First-principles data

## iridium (111) contact to 1L-antimonene
r2SCAN+rVV10 with HSE06 band edges results
remark: this method failed a lab check: a barrier's change between two contacts, against spectra
electron barrier height: 0.982 eV
hole barrier height: 0.488 eV